First-principles data

formula, symmetry, method, density of states within about 0.4 eV of the Fermi level [states/eV per atom]
orthorhombic Ag6Al6MoTi2W, No. 69, DFT-LDA, 0.706